Task: estimate the DFT-r2SCAN result for a sodium-on-indium substitution in InAl₃As₄ [P4̄3m] (an ordered alloy) (remark: the spin is unsure).
Answer: number of unpaired electrons in the 0 charge state 2, number of unpaired electrons in the -1 charge state 1, number of unpaired electrons in the -2 charge state 0.0 and m_loc(Na), q = 0, PAW-sphere projection 0.02 μ_B

Q: What does r2SCAN ΔSCF give for a Zn atom (with a share of the trapped electrons; neighbours O at 1.96, 2.04 and 2.17 Å; nearest metal Zn at 2.48 Å; 4.04 Å from the defect) at interstitial H (charge -1; as a hydroxyl; nearest metals Zn at 2.5 Å, Zn at 2.6 Å, Zn at 2.6 Å, In at 2.7 Å and In at 2.7 Å) in amorphous indium-zinc oxide (1:2 In:Zn) (remark: not checked against measurements; a learned potential made the glass; it may ionize in a larger cell; metals trap two of the electrons, and in HSE06 such forms are almost never as stable as charge +1; includes a lasting rearrangement of the glass; without the cell's charged background, about 0.2 eV higher per unit of positive charge)?
A: The Zn 2p BE shift vs. mean Zn BE of the defect-free film is -0.01 eV.

Q: What does DFT-r2SCAN give for an extra Ni atom in amorphous HfSiO4 (charge +1, mean over cells) (remark: not checked against measurements; a learned potential made the glass)?
A: The diffusion barrier for 10 Å of travel starting at the global-minimum site is 1.08 eV.

Task: estimate the r2SCAN+rVV10 result for SiH3(NiPr2) adsorbed on bare bixbyite In2O3(111) (coverage 0.56 per nm², intact) (remark: at best metastable, as a reacted form is lower in r2SCAN+rVV10).
Answer: shortest interfacial H-In bond, adsorbate H to substrate In 1.88 Å, shortest interfacial Si-O bond, adsorbate Si to substrate O 1.72 Å, largest-magnitude change in Si-H bond length on adsorption (signed) 0.258 Å, largest-magnitude change in Si-N bond length on adsorption (signed) 0.090 Å and largest-magnitude change in C-N bond length on adsorption (signed) 0.044 Å

Q: What does r2SCAN+rVV10 give for a surface Si atom (bonded to Si, and to 3 O of the adsorbate; 2.8 Å below the adsorbate-free surface's top heavy atom) beside reacted RuO4 (split into HORu (with H from the slab, on C) and 3 × O (on Si)) on CH₃/Si(111) (1 ML, atop) (coverage 0.87 per nm²) (remark: other products may be lower)?
A: The silicon–silicon bond length is 2.34 Å, the min. Si-O bond length (O in adsorbate) is 1.60 Å and the Si-O bond length to adsorbate (max) is 1.68 Å.

Q: What does DFT-r2SCAN give for an O atom (bonded to 1 Ga and 2 Zn; to 1 Ga and 3 Zn without the defect; 1.62 Å from the defect) at interstitial H (charge -1; as a hydroxyl; nearest metals Zn at 2.4 Å, Ga at 2.5 Å, Ga at 2.5 Å, Ga at 2.6 Å and Zn at 3.3 Å) in amorphous InGaZnO_x (In/Ga/Zn molar ratio 2/1/3) (remark: not checked against measurements; a learned potential made the glass; metals trap two of the electrons, and in HSE06 such forms are almost never as stable as charge +1; includes a lasting rearrangement of the glass; without the cell's charged background, about 0.2 eV higher per unit of positive charge; with the core hole its sign may differ)?
A: The initial-state ΔBE(O 1s) vs. the O mean in the defect-free film is 0.03 eV and the change in the atom's initial-state O 1s binding energy on introducing the defect is -0.26 eV.

Task: estimate the r2SCAN+rVV10 on rescaled rev-vdW-DF2 geometries result for a single Co dopant replacing a host atom 3.6 Å under the Cu(100) surface (remark: the same calculation in rev-vdW-DF2 missed its lab check on pure metals; its moment differs between functionals, so its structure may too; a lower magnetic state may have been missed).
Answer: substitutional formation energy referenced to ferromagnetic solid Co and to solid Cu 0.54 eV

Q: What does r2SCAN+rVV10 give for NH₂ on pristine WC(0001) with an outermost W layer (coverage 1.14 per nm², intact) (remark: at best metastable, as a reacted form is lower in r2SCAN+rVV10)?
A: The shortest interfacial N-W bond, adsorbate N to substrate W is 2.14 Å and the largest-magnitude change in N-H bond length on adsorption (signed) is 0.007 Å.

Q: What does DFT-HSE06 give for Ti on Al's site in luzonite Ga3AlAs4 [P-43m] (an ordered alloy, with the pure elements as reservoirs) (remark: a hybrid suits this metal reservoir poorly; not checked against measurements)?
A: The defect formation energy at mid-gap is 0.65 eV, the most stable charge state with the Fermi level at midgap is 0.00 e, the E_f(q = +1, EF = E_VBM) is 0.24 eV, the E_f(q = 0, EF = E_VBM) is 0.65 eV and the E_f(q = -1, EF = E_VBM) is 1.94 eV.

Task: estimate the HSE06 on r2SCAN geometries result for an O atom (bonded to 3 Ga; 2.81 Å from the defect) at interstitial H (charge -1; as a hydroxyl; nearest metals Ga at 2.2 Å, Ga at 2.4 Å, In at 2.7 Å, In at 3.0 Å and Ga at 3.2 Å) in amorphous indium-gallium oxide (1:5 In:Ga) (remark: such values missed their lab check; a learned potential made the glass; metals trap two of the electrons, and in HSE06 such forms are almost never as stable as charge +1; includes a lasting rearrangement of the glass).
Answer: ¹⁷O quadrupolar coupling constant C_Q 7.32 MHz

Task: estimate the r2SCAN+rVV10 result for an isolated Cu adatom on strained Ag(111) (in-plane εxx = εyy = −3%).
Answer: d_min(adatom–Ag) at the lowest-energy adsorption site 2.53 Å, adsorption height at the most stable site, measured from the clean surface's topmost atom 1.91 Å, Bader charge in the most favourable adsorption site 0.07 e, absolute Hirshfeld spin moment of the adatom at its most stable site 0.00 μ_B and ΔE_hcp-fcc 0.005 eV

Task: estimate the rev-vdW-DF2 result for the reaction Rh(EtCp)(cod)* → Rh(cyclo[C(CHCH3)CHCHCHCH])(cod)* + H* on Rh(111) precovered with 5.7 CO per nm² (1.57 nm² cell, cod: 1,5-cyclooctadiene) (remark: this method missed its lab check on clean surfaces' barriers).
Answer: energy barrier for the surface reaction from the adsorbed initial state 0.33 eV and transition-state energy relative to that on the clean surface, both referenced to the gas phase -1.03 eV

Task: estimate the binary-encounter-Bethe (BEB) theory on G0W0 levels//ωB97X-D3(BJ) result for gaseous BuPO3H2 (name: butylphosphonic acid) (remark: not checked against measurements).
Answer: total electron-impact ionization cross section Q_ion(100 eV) 19.2 Å², total electron-impact ionization cross section Q_ion(200 eV) 15.7 Å², total electron-impact ionization cross section Q_ion(500 eV) 9.44 Å² and total electron-impact ionization cross section Q_ion(1000 eV) 5.77 Å²

Q: What does CCSD(T)//ωB97X-D3(BJ) give for the gas-phase dissociation SeMe(NEt2) → SeMe + NEt2 (remark: not checked against measurements)?
A: The bond cleavage energy at 0 K is 2.06 eV.

Q: What does harmonic transition-state theory on optB88-vdW//rev-vdW-DF2 give for the reaction CH3OH* → CH3* + OH* on Ru(10-15) precovered with 5.9 C2H5 per nm² (1.35 nm² cell) (remark: the same calculation in rev-vdW-DF2 missed its lab check on clean surfaces' barriers; the layer rearranges into a higher form than its reference, and a lower one may exist; the layer rearranges into a lower form than its reference; the layer has a lower arrangement that the search missed; the search may have missed a lower arrangement of the layer)?
A: The lg(k_rev/s⁻¹) at 300 °C, site-normalised, unit coverages is -4.4.

Task: estimate the rev-vdW-DF2 result for the reaction 2 MoCl4(g) + 8/3 (CH3)2NNH2(g) → Mo2N(s) + 8/3 CH3NCH2(g) + 5/6 N2(g) + 8 HCl(g) (remark: this method missed its lab check, putting depositions too far uphill).
Answer: electronic energy of reaction 1.28 eV, thermodynamic driving force as ΔG of reaction at 200 °C, each gas at 1 bar -4.12 eV, thermodynamic driving force as ΔG of reaction at 300 °C, each gas at 1 bar -5.03 eV and thermodynamic driving force as ΔG of reaction at 400 °C, each gas at 1 bar -5.95 eV